Simulation summary

| Formula | Space group | System | Functional | Remark | Result |
|---|---|---|---|---|---|
| AlO4W | Cmmm | point defect Ag_W, substituted fraction x = 1/4 | GAM | doubtful: a missing or small moment may come from starting with too little spin, or none | near-Fermi-level density of states (DOS, window half-width ≈ 0.4 eV) 0.063 states/eV per atom |
| NbCu2 | I4/mmm | (100) surface, 6.8 Å film | DFT-LDA | - | calculated band gap 0.00 eV |
| La3MgZn4 | R-3m | (10-10) surface, 4.4 Å slab | r2SCAN meta-GGA | - | average nearest-neighbor distance 2.931 Å; separation of the film's two opposite outermost atomic planes 3.582 Å; shortest interatomic contact 2.807 Å |
| Co7InMn4Si4 | Amm2 | middle pair | GGA-PBEsol | doubtful | pairwise interaction energy ΔE_int (positive = repulsive) -0.398 eV |